At the r2SCAN with HSE06 band edges level, N replacing O in melilite-type Sr2MgGe2O7 (2c position, (x, y, z) = (0, 0.5, 0.82)) shows a triple donor level (+3/+2) above Ev of 0.04 eV, a triple donor level (+3/+2) below Ec of 5.45 eV, an acceptor level (0/-1) above Ev of 2.41 eV and an acceptor level (0/-1) below Ec of 3.08 eV. According to r²SCAN, the wurtzite AlN(10-10) surface (AlN termination above AlN) has an out-of-plane displacement of outer aluminum atoms (positive away from the slab centre) of -0.26 Å and an out-of-plane displacement of outer nitrogen atoms (positive away from the slab centre) of -0.05 Å. According to r2SCAN with HSE06 band edges, N replacing As in MgAs4 (space group P41212) (8b position, fractional coordinates 0.02, 0.9, 0.13, optimal growth conditions for forming the defect) has a defect formation energy at the valence band maximum (q = 0) of 2.08 eV and a defect formation energy at the valence band maximum (q = -2) of 5.03 eV. At the HSE06 level, the Ga2GeO4(010) surface (space group Ama2) (Ge termination above 2 O, from the bulk band edges) shows a CBM depth below vacuum of 2.50 eV. At the r2SCAN+rVV10 level, the (110) surface of Y5AgTe4 (space group I4/m) (ending in Te over Y) shows a work function Φ of 3.28 eV. At the r2SCAN with HSE06 band edges level, N replacing S in Ag2SnGeS4 (space group Pmn21) (Wyck. 2a, frac. coords. 0 0.66 0.61) shows an acceptor level (0/-1) above Ev of 0.35 eV and an acceptor level (0/-1) below Ec of 1.84 eV. At the r2SCAN with HSE06 band edges level, a H interstitial defect in Cu2CdSnSe3S (space group Cm) (in the growth environment that most promotes this defect) shows a defect formation energy at mid-gap of 1.26 eV. According to HSE06, O replacing P in BeSiAsP (space group I212121) has a transition level (+1/-1) above Ev of 1.23 eV and a transition level (+1/-1) below Ec of 0.30 eV. At the r²SCAN level, the (1-10) surface of SrRhF6 (space group P-1) (ending in F over F and F, from the bulk band edges) shows a CBM depth below vacuum of 7.60 eV. At the r2SCAN with HSE06 band edges level, a Li vacancy in wurtz-stannite Li2CdSiS4 (in the growth environment that most promotes this defect) (remark: further charges may be stable) shows a defect formation energy at mid-gap of 0.35 eV. According to r2SCAN with HSE06 band edges, a Mg vacancy in double perovskite La2MgPtO6 (in the growth environment that most promotes this defect) (remark: further charges may be stable) has a defect formation energy at mid-gap of -0.19 eV. According to DD-RSH-CAM, a Sn-on-Sr antisite defect in SrSnO3 (space group Imma) (remark: further charges may be stable; The perfect crystal gains by a distortion that a defect or a carrier set off in another calculation, so it is probably unstable at 0 K, and these numbers are for the undistorted form) has a transition level (+2/0) above Ev of 3.26 eV and a transition level (+2/0) below Ec of 1.56 eV. At the r2SCAN with HSE06 band edges level, Mg on Sb's site in AuSbO3 (space group C2/m) (in equilibrium with the phases into which the crystal would decompose) (remark: further charges may be stable; The perfect crystal gains by a distortion that a defect or a carrier set off in another calculation, so it is probably unstable at 0 K, and these numbers are for the undistorted form) shows a defect formation energy at mid-gap of 4.49 eV. At the r2SCAN with HSE06 band edges level, Zn on Be's site in BeZnSn2As4 (space group I-4) (in the growth that favours it most) shows a defect formation energy at mid-gap of 0.08 eV. At the HSE06 level, S replacing As paired with a H interstitial defect in CuAu-I ordered InGaAs2 (ordered alloy phase) shows a transition level (+2/0) above Ev of 0.27 eV and a transition level (+2/0) below Ec of 0.35 eV. According to r²SCAN, the (001) surface of CoGa3 (space group P42/mnm) (ending in half a plane of Ga over CoGa) has a work function Φ of 4.02 eV. According to r2SCAN+rVV10, the Bi4Sb3Te(10-1) surface (space group Pm) (BiSb2 termination above Bi) has a work function Φ of 4.12 eV. According to r²SCAN, the CaCuRhO4(101) surface (space group Imma) (Cu termination above Ca) has a work function Φ of 2.80 eV. According to HSE06, Tl2TeO3 (space group P21/c) has a calculated Eg (monolayer) of 3.84 eV. According to r²SCAN, the C14 Laves phase DyOs2(10-11) surface (DyOs termination above Dy) has a work function Φ of 3.00 eV. According to r2SCAN+rVV10, the Cs3HgCl5(010) surface (space group Pnma) (Cs termination above Cl) has a direction-averaged surface stress (tensile positive) of -0.1 N/m. According to r²SCAN, the Hf4NbC5(0001) surface (space group R-3m) (a half layer of Nb termination above C) has an out-of-plane displacement of outer niobium atoms (positive away from the slab centre) of -0.30 Å. According to HSE06, an Ag vacancy in Ag3Cu3P2S8 (space group P1) (Wyck. 1a, frac. coords. 0 0 0) has an acceptor level (0/-1) above Ev of 0.13 eV and an acceptor level (0/-1) below Ec of 2.20 eV. At the r²SCAN level, a random alloy of TiVGeC (space group P63/mmc) shows a V/N of 12.4 Å³/atom.